DFT results

DFT (r2SCAN) predicts that a K$_4$S$_{21}$Sc$_{14}$(13$\bar{5}$) slab in C2/m has a workfunction of 3.31 eV. DFT (r2SCAN) predicts that the (10-11) surface of Nb3W2Si3C in P63/mcm has a workfunction of 4.18 eV. DFT (r2SCAN) gives a Mo$_2$RuTi$_2$(118) slab in I4/mmm a workfunction of 3.71 eV. DFT (r2SCAN) predicts that an Au$_2$Si$_2$Sm(102) slab in I4/mmm has a workfunction of 4.08 eV. DFT (r2SCAN) predicts that a Cr$_2$MnO$_6$(110) slab in P4$_2$/mnm has a workfunction of 6.44 eV. DFT (r2SCAN) predicts that the (011) surface of NiGe2 in Pnnm (no spin) has a workfunction of 4.50 eV. r2SCAN+rVV10 gives an antiperovskite CLa$_3$Sn(210) slab a workfunction of 2.67 eV. DFT (r2SCAN) gives the (10-10) surface of Mo5N3 in P63/mmc a workfunction of 4.50 eV. DFT (r2SCAN) gives an AlPtSm(100) slab in Pnma a workfunction of 2.68 eV. DFT (r2SCAN) gives a FePd$_3$(100) slab in P4/mmm a workfunction of 4.49 eV. DFT (r2SCAN) predicts that the (210) surface of MoRe2Al in Fm-3m has a workfunction of 4.50 eV. DFT (r2SCAN) predicts that a Co$_2$PbSnTa$_2$W$_2$(001) slab in Pmma has a workfunction of 4.15 eV. DFT (r2SCAN) predicts that the (10-10) surface of Zr2AuN in P63/mmc has a workfunction of 3.64 eV. DFT (r2SCAN) gives an Al$_4$CoSr(010) slab in Cmcm (spin-restricted) a workfunction of 3.88 eV. DFT (r2SCAN) predicts that a GaHf$_4$N$_2$NaPb$_2$(0001) slab in P6$_3$/mmc has a workfunction of 2.79 eV. DFT (r2SCAN) gives a Ni$_6$SbSn(112) slab in P4/mmm (spin-restricted) a workfunction of 4.71 eV. DFT (r2SCAN) predicts that a Hf$_3$N$_2$Sb$_2$(0001) slab in R$\bar{3}$m has a workfunction of 4.45 eV. DFT (r2SCAN) gives a Pt$_8$Re(301) slab in I4/mmm a workfunction of 5.62 eV. DFT (r2SCAN) gives the (12-2) surface of MnFeCo in P21/m a workfunction of 3.69 eV. r2SCAN+rVV10 gives the (001) surface of BaIr2Ge2 in I4/mmm a workfunction of 1.55 eV. DFT (r2SCAN) predicts that a LaNi$_2$PaSi$_2$(10$\bar{1}$2) slab in P$\bar{3}$m1 (spin-restricted) has a workfunction of 3.57 eV. DFT (r2SCAN) predicts that a PRu$_2$Tb(201) slab in Pnma has a workfunction of 3.65 eV. DFT (r2SCAN) predicts that an AlH$_2$RuTh(10$\bar{1}$2) slab in P6$_3$/mmc has a workfunction of 3.81 eV. DFT (r2SCAN) predicts that a N$_2$ScZr(001) slab in P4/nmm has a workfunction of 1.76 eV.